Calculated properties

Task: estimate the r2SCAN+rVV10 result for a bilayer of GaSe-type Ga2SSe (S-Ga-Ga-Se from the bottom) on HfS2 in AbC AbbA stacking (sites lettered from the bottom, anions in capitals, strained to a common lattice) (remark: not checked against measurements).
Answer: interlayer separation measured between the facing planes of atoms 3.075 Å, potential step (top vacuum minus bottom vacuum) 225.9 mV, in-plane rigid-layer mode frequency 15.9 cm^-1, interlayer breathing mode of rigid layers 29.0 cm^-1 and interlayer charge transfer (electrons moved from the lower to the upper layer) -0.19 ×10¹² cm⁻²

Task: estimate the RPBE on r2SCAN geometries result for Ga dissolved in WN (tungsten mononitride) in Pm$\bar{3}$m, #221 (rich limits set by the pure elements or spontaneous vacancies, ignoring other compounds) (remark: not checked against measurements).
Answer: equilibrium E$_{a}$ for interstitial diffusion from the ground-state site, W-rich 5.11 eV and equilibrium E$_{a}$ for interstitial diffusion from the ground-state site, N-rich 5.11 eV

Q: What does rev-vdW-DF2 give for the reaction Ir(C2H4)2(Cp)* → Ir(cyclo[CCHCHCHCH])(C2H4)2* + H* on Ir(211) precovered with 7.7 O per nm² (1.82 nm² cell) (remark: this method missed its lab check on clean surfaces' barriers; any barrier to entering the layer is left out)?
A: The energy of the activated complex relative to the reactant in the gas phase is -1.13 eV.

Task: estimate the r2SCAN ΔSCF on r2SCAN+rVV10 geometries result for a C atom (bonded to 3 H and C) of intact adsorbed HNEtMe on Ru(0001) (clean surface) (coverage 0.99 per nm²) (remark: its lab check passed, but had no case like this).
Answer: C 1s binding energy (referenced to the Fermi level, calibrated to one measured line) 284.69 eV

Q: What does DFT-HSE06 give for Ge on Ga's site near the interface of amorphous Al2O3 on amorphous InGa3Zn2O8 (0.6 Å into the amorphous InGa3Zn2O8 from interface 1, at a site bonded to 4 O) (remark: one site in one model)?
A: The net spin polarization N↑ − N↓ in charge state 0 is 1 Bohr magnetons, the d$_{min}$ of the Ge atom (bond to O, q = 0) is 1.844 Å, the IAO charge of the Ge atom, charge state 0 is 1.20 e and the Hirshfeld spin on the main spin-bearing atom, Ge, q = 0 is 0.42 Bohr magnetons.

Task: estimate the rev-vdW-DF2 result for the reaction Si2H6* → SiH3SiH2* + H* on Co/Si-terminated CoSi(100) precovered with 13.7 Si per nm² (1.17 nm² cell) (remark: this method missed its lab check on clean surfaces' barriers).
Answer: activation energy from the adsorbed reactant 0.49 eV, E$_{a}$,rev (from separately adsorbed products) 1.55 eV and energy of the activated complex relative to the reactant in the gas phase 0.08 eV

Q: What does HISS give for a complex of hydrogen with silicon-site boron close to where HfO$_{2}$ meets (001)-oriented Si (3.1 Å into the Si from interface 1, the upper (001) face of Si against HfO2) (remark: one site in one model; not checked against measurements)?
A: The E$_{bind}$ of H (isolated-atom reference, positive = stable against loss of the atom), same charge -1 with and without the atom is 1.07 eV.

Q: What does DFT-HSE06 give for N incorporated on the P sublattice complexed with Si incorporated on the Ga sublattice (N$_\text{P}$–Si$_\text{Ga}$) in zinc-blende gallium phosphide in F$\bar{4}$3m, #216 (in its lowest form at each charge) (remark: not checked against measurements)?
A: The (0/-1) charge transition level above the VBM at -1.5% hydrostatic volume change is 1.863 eV, the (0/-1) charge transition level above the VBM at +1.5% hydrostatic volume change is 1.787 eV, the E$_{v}$-referenced 0/-1 charge-state transition energy at -2% biaxial strain in the (001) plane, most favourable orientation is 1.691 eV, the E$_{v}$-referenced 0/-1 charge-state transition energy at +2% biaxial strain in the (001) plane, most favourable orientation is 1.593 eV and the ε(0/-1) − E$_{VBM}$ for the lowest-energy orientation under [110] uniaxial stress at -1% strain is 1.719 eV.

Q: What does DFT-r2SCAN give for an O atom (bonded to 3 In and 1 Ga; 3.56 Å from the defect) at an O vacancy (charge 0; the missing O was bonded to 2 Ga and 1 Zn; nearest metals Ga at 1.5 Å, Zn at 1.8 Å, In at 2.5 Å, Ga at 3.0 Å and Zn at 3.2 Å) in amorphous In-Ga-Zn oxide (In:Ga:Zn = 2:3:1) (remark: such values missed their lab check; a learned potential made the glass; the sign means little, as η is near 1)?
A: The ¹⁷O quadrupole coupling constant (C_Q) is -2.80 MHz and the quadrupole asymmetry parameter η is 0.95.

Task: estimate the DFT-HSE06 result for F incorporated on the O sublattice complexed with Hf incorporated on the La sublattice (F$_\text{O}$–Hf$_\text{La}$) in A-type lanthanum oxide (charge -1, spin 1/2, on the O site with 6 La at a mean 2.73 Å, about C1 symmetry, nucleus: La with 7 O at 2.30 to 2.90 Å, 3.7 Å from the atom with the most spin) (remark: the cell is far too small for this state; the isotropic part lacks core polarization).
Answer: smallest-magnitude principal value of the HFC tensor A(¹³⁹La) 8.28 MHz, intermediate-magnitude principal value of the ¹³⁹La hyperfine tensor 11.0 MHz and principal ¹³⁹La hyperfine coupling of largest magnitude 29.6 MHz

Task: estimate the r2SCAN+rVV10 result for an m-HfO$_{2}$ ($\bar{1}$11) slab in vacuum (P21/c, 6 cation layers) (with 2 H2O taken up on each face, doped with 2 Al for Hf and 1 O vacancy per 44 Å² cell, dopants in the outermost cation layer) (remark: this method missed its lab check; includes a lasting rearrangement of the host).
Answer: segregation energy E$_{seg}$ relative to the slab centre (negative = favourable) -1.175 eV per Al

Task: estimate the DFT-HSE06 result for V_O near the SiO$_{2}$/Si(001) interface (3.1 Å into the amorphous SiO2 from interface 2, at a site bonded to 2 Si) (remark: one site in one model; one charge is only metastable; the carrier is trapped on other atoms nearby; its rebonding leaves an atom further out short of a bond; the defect moves or rebonds away from this site; not converged with the cell's size; this method missed its lab check; includes rebonding).
Answer: mass-weighted atomic displacement on charge capture or emission, ΔQ (+2/+1) 11.2 amu^½ Å

Q: What does DFT-PBEsol give for platinum as a solute on the (111) face of Cu (copper) in Fm$\bar{3}$m, #225 (unreconstructed, with the A step (close-packed, with a square microfacet), on the vicinal (557) surface with terraces 12.4 Å wide, one Pt per 7.6 Å of step, relative to Pt in place of a top-layer Cu atom in the terrace's middle) (remark: not checked against measurements)?
A: The site energy for substitution of a step-edge Cu atom is 0.29 eV, the E$_{site}$ (solute replacing top-layer Cu at the step foot) is -0.06 eV, the site energy of the solute adsorbed at the step, with a bulk reservoir for the extra copper atom is 0.90 eV and the energy of the terrace adatom site, with the extra Cu atom at its bulk chemical potential is 2.03 eV.

Q: What does HSE06 on r2SCAN+rVV10 geometries give for GaN, layered hexagonal, buckling suppressed by constraint, cation-site dopants Sr (4.17%) and Zr (4.17%) (stress-free, one quasi-random Ga44Sr2Zr2N48 cell) (remark: not checked against measurements)?
A: The valence-band-edge shift from the wurtzite phase, referenced to the anions is 0.32 eV and the E$_{CBM}$ − E$_{CBM}$(wurtzite), aligned at the anions is -0.05 eV.

Q: What does r2SCAN ΔSCF on r2SCAN+rVV10 geometries give for a surface Si atom (bonded to 2 Si and 4 Ti, and to C of the adsorbate; 0.1 Å below the adsorbate-free surface's top heavy atom) beside intact adsorbed CF on bare C54-TiSi2(001) (coverage 0.64 per nm²) (remark: its lab check passed, but had no case like this; the thin slab distorts; the surface is metastable, as it has a lower form; at best metastable, as a reacted form is lower)?
A: The Si 2p3/2 binding energy (referenced to the Fermi level, calibrated to one measured line) is 99.34 eV, the silicon 2p3/2 core-electron binding energy shift (ΔCEBE) from the same level in the substrate is 0.36 eV, the initial-state contribution to the substrate-referenced silicon 2p3/2 binding-energy shift is 0.31 eV and the relaxation contribution to the Si 2p3/2 chemical shift with respect to the substrate peak is 0.05 eV.

Q: What does r2SCAN+rVV10 give for one CO$_{2}$ molecule on a free-standing h-BN sheet one atomic layer thick with a hole made by removing 16 atoms in four pyrene-fused rings, its 10 edge atoms each bearing a single H (the relaxed defect's two sides differ, and one is called the upper, in its physisorption well on the upper side)?
A: The calculated HOMO–LUMO gap at the Γ point in a periodic sheet of 122 atoms is 5.02 eV.

Task: estimate the LDA on rescaled PBEsol geometries result for the surface step with line direction [1$\bar{1}$0] on the (110) plane of W (tungsten) in Im$\bar{3}$m, #229 (unreconstructed, one layer high) (remark: not checked against measurements; not resolved from the numerical error).
Answer: prefactor A of the repulsive energy per unit length A/w² between steps a distance w apart -209 meV Å

Q: What does r2SCAN with HSE06 band edges give for Nb on Y's site in YAG (Y3Al5O12) in Ia-3d (remark: less sure for a partly filled d or f shell; the host's gap may be too narrow)?
A: The double donor level (2+/+) above E$_{v}$ is 2.83 eV, the double donor level (2+/+) below E$_{c}$ is 3.42 eV, the donor level (+/0) above E$_{v}$ is 4.24 eV and the donor level (+/0) below E$_{c}$ is 2.01 eV.

Q: What does r2SCAN+rVV10//rev-vdW-DF2 give for HCHO on F/Rh(111) at an F precoverage of 11.9 atoms/nm² (1.01 nm² cell) (remark: the same calculation in rev-vdW-DF2 missed its lab check on clean surfaces; the slab's lower magnetic state isn't used)?
A: The adsorption energy ΔE$_{ads}$ (exothermic negative) is -1.43 eV and the ΔΔE_ads vs. clean surface (positive = weaker binding) is -0.03 eV.

Q: What does DFT-HSE06 give for Ca incorporated on the Ga sublattice complexed with Fe incorporated on the Ga sublattice (Ca$_\text{Ga}$–Fe$_\text{Ga}$) in wurtzite gallium nitride in P6$_{3}$mc, #186 (charge 0, spin 2, about Cs symmetry, nucleus: Ga with 4 N at 1.92 to 1.96 Å, 3.25 Å from the atom with the most spin, mean of 2 alike) (remark: the sign means little, as η is near 1)?
A: The e²qQ/h for ⁶⁹Ga is 15.0 MHz and the η is 0.91.

Q: What does DFT-PBEsol give for polar Pca2₁ HfO$_{2}$ containing Y on 6.25% of cation sites together with compensating O-site vacancies on 1.56% of O sites (clamped to the polar phase's (111) plane at -2% biaxial strain, in its own lowest orientation, one quasi-random Hf30Y2O63 cell) (remark: not checked against measurements)?
A: The energy relative to the polar orthorhombic Pca2_1 film is -0.7 meV per formula unit.

Task: estimate the r2SCAN ΔSCF on r2SCAN+rVV10 geometries result for a C atom (in C13H17O4Zr; bonded to H, 2 C and Zr; C-C 1.49 to 1.53 Å, C-Zr 2.30 Å) of the adsorbed product of the step O-Zr(MeCp)2(OMe)* + O3 → O-Zr(MeCp)(OMe)(MeCpO3)* (earlier: Zr(MeCp)2Me(OMe) binds at O-H and loses Me as CH4) on (101)-oriented α-cristobalite SiO$_{2}$ with a single-silanol surface concentration of 4.9 × 10¹⁴ cm⁻² (coverage 0.61 per nm²) (remark: its lab check passed, but had no case like this; the product may have lower forms).
Answer: BE(C 1s) relative to E$_{vac}$ of the surface prior to adsorption (single-line experimental calibration) 289.63 eV

Q: What does DFT-r2SCAN give for an O atom (bonded to 2 In, 1 Ga and 1 Zn; 3.42 Å from the defect) at an O vacancy with one H 3.8 Å away (charge -1; as H on metal; the missing O was bonded to 3 Ga; the metals nearest to the vacant site are Ga at 1.4 Å, In at 2.1 Å, Zn at 2.4 Å, Ga at 3.3 Å and Ga at 3.4 Å) in a-In–Ga–Zn–O with cation ratio In:Ga:Zn = 1:3:2 (remark: such values missed their lab check; a learned potential made the glass; metals trap two of the electrons, and in HSE06 such forms are almost never as stable as charge +1)?
A: The ¹⁷O quadrupole coupling constant (C_Q) is -2.02 MHz and the quadrupole asymmetry parameter η is 0.68.

Q: What does LAK on r2SCAN geometries give for 4H-SiC (P63mc) with Tl on 1.56% of the C sites (7.6×10²⁰ cm⁻³) (periodic array of neutral dopants, site beside 4 Si (hexagonal), at the undoped r2SCAN lattice, site symmetry 3m, no spin-orbit coupling) (remark: not checked against measurements; another form is close in energy, and other methods may prefer it)?
A: The Tl share of the CB edge is 2.6 % and the minority-spin CBM minus majority-spin CBM is 0.012 eV.